Simulation summary

| Formula | Theory | Remark | Result |
|---|---|---|---|
| tetragonal MgF<sub>2</sub>(100) with a hexagonal PbI<sub>2</sub>(0001) [4H polytype] overlayer | r²SCAN+rVV10 with HSE06 band edges | - | valence band offset of PbI<sub>2</sub> with respect to MgF<sub>2</sub> 5.14 eV; conduction band offset of PbI<sub>2</sub> with respect to MgF<sub>2</sub> -2.29 eV |
| film of face-centered cubic Ag(100) on trigonal CaSb<sub>2</sub>O<sub>6</sub>(10-12) | r²SCAN+rVV10 | this method failed a lab check: work of separation | work of separation 0.968 J/m^2 |
| cubic HfO<sub>2</sub>(110) with a tetragonal InGaSb<sub>2</sub>(112) [zincblende (110)] overlayer | r²SCAN+rVV10 with HSE06 band edges | - | valence band offset of InGaSb<sub>2</sub> with respect to HfO<sub>2</sub> 3.90 eV; conduction band offset of InGaSb<sub>2</sub> with respect to HfO<sub>2</sub> -1.42 eV |
| I222 Ag2BaSnSe4(001) on P3221 SiO2(10-11), fit 2 | r²SCAN+rVV10 | - | shortest film–substrate distance 2.22 Å |